First-principles data

Formula	Symmetry	System	Functional	Remark	Result
Cd1 Se2 Te2 Zn3	Cm	-	r2SCAN+D3(BJ)	-	directional harmonic mean hole mass ⟨1/mh*⟩⁻¹ 0.285 m_e
Ba4 Ge1 I2 Te1	P2/m	neutral vacant Ba site (next to 2 Ge, 3 I and 1 Te), calculated in a cell of 32 atoms	TM	doubtful: the run may have ended in a false, metastable or unconverged electronic or spin state	net μ_spin per cell 0.001 Bohr magnetons; highest spin moment of any atom 0.041 Bohr magnetons
Rb2CdSnCl6	R-3	-	PBEsol	-	directional harmonic mean hole mass ⟨1/mh*⟩⁻¹ 0.690 m_e
Ti3Cu2O	P4132	(001) surface, 8.3 Å film	BEEF-vdW	-	DOS near EF (about ±0.2 eV) 1.043 states/eV per atom